crystal & case & method & remark & result \\
\hline
Mn/1H-NbS2 monolayer with one upper-face S monovacancy (one Mn atom, no substrate) & - & rev-vdW-DF2 & not checked against measurements; assumes that the spin changes freely & E_b(top→bottom) through the sheet, referenced to the landing site 1.71 eV; E_b(bottom→top) through the sheet, referenced to the landing site 2.10 eV \\
Cl substituting for Si at the (110) twin boundary in MnP-type NiSi & 1.47 solute atoms per nm² & r2SCAN + Landauer transport & this method missed its lab check on pure metals' clean boundaries & RA_doped − RA_clean 0.46 fΩ m²; Sharvin-corrected specific resistance 1.62 fΩ m²; mean probability of electron backscattering at the interface 49.6 %; areal Landauer conductance 0.3051 ×10¹⁵ S/m² \\
Al/Ni-terminated NiAl(110) with adsorbed cyclo-CH2CH2CH2CH2CH2 & - & detailed balance with unit sticking on rev-vdW-DF2 & this method missed its lab check on binding energies & desorption rate constant at 200 °C, log10(k/s⁻¹) 11.7; desorption rate constant at 300 °C, log10(k/s⁻¹) 12.3; desorption rate constant at 400 °C, log10(k/s⁻¹) 12.7 \\
benzene adsorbed on hydroxylated α-Al2O3(0001), with 15.3 bridging OH per nm² & coverage 0.73 per nm², intact & r2SCAN+rVV10 & - & substrate deformation energy E_def,sub 0.02 eV; adsorbate deformation energy 0.00 eV; E_int between the deformed adsorbate and surface -0.50 eV; nonlocal dispersion contribution to the adsorption energy -0.31 eV \\